DFT results

Nb$_2$CN (Pmmn, #59), neutral interstitial C, supercell size: 32 atoms by DFT (PBEsol) → maximum change in position of a host atom 0.430 angstrom